Calculated properties

| compound | symmetry | theory | result |
|---|---|---|---|
| Ni₂RuZnN | P4/mmm | r2SCAN meta-GGA | mean Bader charge (Ni) 0.33 e; mean Bader charge (Ru) 0.23 e; mean Bader charge (Zn) 0.34 e; mean Bader charge (N) -1.23 e |
| TiCoPt | Cmcm | r2SCAN meta-GGA | states at the Fermi level 0.54 per eV per atom |